[r2SCAN+rVV10] SrTiO3–BaTiO3 perovskite superlattice with (001) orientation, alternating 3 and 1 cation planes, zero stress (remark: not checked against measurements): E − 0.75 E(perovskite SrTiO3) − 0.25 E(perovskite BaTiO3) = 12.1 meV per formula unit